Computed values

Cu substituting for W at the coincidence interface of tetragonal WSi2(110) with Ti-terminated TiN(111), most stable site, one solute atom per 0.71 nm², matched at 4:9 surface cells, rotated by 0.2°, TiN strained by 1.2% and 0.4% by r²SCAN (remark: an idealized interface, with no sites tried inside the TiN) -> shortest Cu-Si distance from the solute 2.32 Å, shortest Cu-Ti distance from the solute 2.62 Å, shortest Cu-W distance from the solute 2.95 Å, Bader charge on the Cu solute atom -0.45 e, Hirshfeld-partitioned magnetic moment of solute Cu 0.00 μ_B, Voronoi volume of the Cu solute 13.4 Å^3
copper substituted for silicon at the (110) twin boundary in MnP-structured NiSi, solute at its minimum-energy site, area per solute 0.68 nm² by r²SCAN -> shortest Cu-Si distance from the solute 2.37 Å, shortest Cu-Ni distance from the solute 2.44 Å, Bader charge on the Cu solute atom 0.00 e, Voronoi volume of the Cu solute 12.2 Å^3
Cu substituting for Si at the Σ5 (001) twist grain boundary in diamond-cubic Si, most stable site, charge 0, one solute atom per 1.48 nm² by r²SCAN -> shortest Cu-Si distance from the solute 2.27 Å, Bader charge on the Cu solute atom -0.36 e, Hirshfeld-partitioned magnetic moment of solute Cu 0.11 μ_B, Voronoi volume of the Cu solute 16.5 Å^3
Cu substituting for Co at the coincidence interface of Si-terminated CoSi2(111) with β-Si3N4(0001), most stable site, one solute atom per 0.49 nm², matched at 4:1 surface cells, rotated by 0°, Si3N4 strained by -1.2% and -1.2% by r²SCAN (remark: an idealized interface, with no sites tried inside the Si3N4) -> shortest Cu-Si distance from the solute 2.34 Å, Bader charge on the Cu solute atom -0.50 e, Voronoi volume of the Cu solute 13.6 Å^3
Cu substituting for Ru at the coincidence interface of RuAl(110) with Si-terminated 3C-SiC(111), most energetically favourable site, 1 impurity atom per 1.64 nm², cell matching 13:20, misorientation 16.1°, strain on SiC 0.8%/-1.3% by r²SCAN (remark: an idealized interface, with no sites tried inside the SiC; the host has moments that may be an artifact) -> shortest Cu-Si distance from the solute 2.47 Å, shortest Cu-Al distance from the solute 2.51 Å, shortest Cu-Ru distance from the solute 2.79 Å, shortest Cu-C distance from the solute 3.26 Å, Bader charge on the Cu solute atom -0.72 e, Hirshfeld-partitioned magnetic moment of solute Cu 0.00 μ_B